HSE06 + SOC predicts that holes in BaAg2SnSe2S2 [C2] has a Seebeck coefficient (1e+18 cm⁻³ doping, 600 K) of 477 μV/K, a Seebeck coefficient (1e+19 cm⁻³ doping, 600 K) of 282 μV/K and a Seebeck coefficient (1e+20 cm⁻³ doping, 600 K) of 114 μV/K.